DFT results

r²SCAN on r²SCAN+rVV10 geometries predicts that a surface Al atom (bonded to F and 3 O, and to N of the adsorbate; 1.6 Å below the adsorbate-free surface's top heavy atom) beside intact adsorbed SiH(NMe2)3 on Al₂O₃ (amorphous, 7.2 surface F per nm²) (0.90 nm⁻² coverage) (remark: one small patch, and a learned potential made the glass; the surface is metastable, as it has a lower form) has a ground-state Bader charge of Al of 2.51 e and a QTAIM charge of Al in the presence of the core hole, including the hole's charge of 2.90 e.